First-principles data

Calculations on a neutral vacancy on the Fe sublattice (V_Fe) (site 2 of 3) in Fe3 Ga3 Mn2 (Pmmm) (32-atom cell, from the pure elements) with DFT (PBEsol) yield a defect formation energy of 1.59 eV. With DFT (PBEsol), we obtain for Ga replacing In (Ga_In) in Ag1 In1 Se2 (R-3m) (1 in 7) a density of states within about 0.4 eV of the Fermi level of 0.359 states/eV per atom. Calculations on Al2 Ga1 Li3 O6 (C2/m) with DFT (r2SCAN) yield a hole mass (harmonic mean over directions) of 1.353 m_e. With HISS, we obtain for a (100)-oriented surface of La2 O2 Pd1 (I4/mmm) (7.9 Å film) an electron affinity of 2.29 eV. Calculations on S replacing Se (S_Se) (site 2 of 3) in a sheet of Cu1 Nb2 Se6 (1 in 18) with DFT (PBEsol) yield a substitution energy of -0.31 eV. Calculations on Ag2 Si2 Tb1 (I4/mmm) with hybrid DFT (HSE06) yield a calculated band gap of 0.00 eV. With MS0, we obtain for a (100)-oriented surface of Ag2 Au1 (Immm) (10.0 Å film) (remark: doubtful) a density of states within about 0.2 eV of the Fermi level of 0.249 states/eV per atom. With DFT (PBEsol), we obtain for the (100) surface of Pd2In (Pnma) (8.4 Å film) a density of states within about 0.2 eV of the Fermi level of 0.452 states/eV per atom. Calculations on Fr1 Lu1 S2 (P63/mmc) with DFT (PBEsol) yield an elastic constant C13 of 26.38 GPa, an elastic constant C33 of 100.9 GPa, an elastic constant C44 of 26.58 GPa, a Poisson's ratio (Hill average) of 0.248, a longitudinal speed of sound in a polycrystal of 3.505 km/s and a transverse speed of sound in a polycrystal of 2.028 km/s. With PET-MAD-S 1.6 (machine-learned potential), we obtain for Mo2 Ta3 (I4/mmm) a shear modulus (Hill average) of 79.15 GPa, a Young's modulus (Hill average) of 206.4 GPa, an elastic constant C11 of 297.0 GPa, an elastic constant C12 of 115.2 GPa, an elastic constant C13 of 117.0 GPa and an elastic constant C33 of 284.9 GPa. With BEEF-vdW, we obtain for Re replacing Ni (Re_Ni) in tetrataenite (NiFe) (1 in 16) (remark: doubtful: it includes the strain energy of another functional's geometry) a substitution energy of 0.96 eV. Calculations on a (001)-oriented surface of Fe4 Mn1 (I4/mmm) (14.0 Å film) with PBEsol+DMFT yield a calculated band gap of 0.00 eV. With DFT (r2SCAN), we obtain for Sc replacing Ru (Sc_Ru) in B2 RuAl (1 in 16) a density of states within about 0.4 eV of the Fermi level of 0.715 states/eV per atom. Calculations on a (101)-oriented surface of Cu1 Ga1 Zr4 (P4/mcc) (8.1 Å film) with hybrid DFT (HSE06) yield a density of states within about 0.2 eV of the Fermi level of 0.702 states/eV per atom. With HISS+SOC, we obtain for K1 Lu1 O2 (P63/mmc) a calculated band gap of 6.17 eV. Calculations on Ti3Ru4Zn (R-3m) with DFT (PBEsol) (remark: without LO-TO splitting) yield a top optical phonon of 288 cm-1. Calculations on InGa2AlN2P2 (P1) with TM (remark: doubtful: it includes the strain energy of another functional's geometry) yield an energy of mixing from In3AlN2P2 and Ga3AlN2P2 in the Cm structure of 40.40 meV/atom. With DFT (PBEsol), we obtain for a neutral Au vacancy (site 1 of 4) in Au7Sb3 (P-1) (30-atom cell, Au-rich) a defect formation energy of 0.08 eV. Calculations on a 2D slab of Ga4 S1 Se3 (C2/m) (1 layer) with rVV10 yield an energy of formation of -0.54 eV/atom. Calculations on a (11-20)-oriented surface of As1 Sb1 Y2 (P63/mmc) (10.4 Å film) with DFT (r2SCAN) yield a surface energy of 1.19 J/m2. Calculations on Bi replacing Mn (Bi_Mn) in cubic perovskite CsMnCl3 (1 in 8) with DFT (r2SCAN) (remark: doubtful) yield a substitution energy of 3.58 eV. Calculations on a (110)-oriented surface of H1 Ho1 O1 (F-43m) (3.7 Å film) with hybrid DFT (HSE06) yield a largest spin moment on one atom of 3.945 μB. With optPBE-vdW, we obtain for a (001)-oriented film of La2 Rh2 Zn1 (about 12 Å thick (on the ordered crystal's own axes), with Pt for the outermost Rh) a calculated band gap of 0.00 eV. Calculations on Cd substituting for Ga (4-fold site) in Ga2Al4N3P3 (Cm) (1 in 4) with DFT (LDA) (remark: doubtful: it includes the strain energy of another functional's geometry) yield a substitution energy of 1.65 eV.